When the Ti-Nb-Mo compound Ti2Nb5Mo4 in I4/mmm, No. 139 is calculated with DFT (r2SCAN), the volume is 16.7 Å³/atom. When a (111) slab of orthorhombic F6Te is calculated with r2SCAN+rVV10, the surface energy is 0.12 J/m2.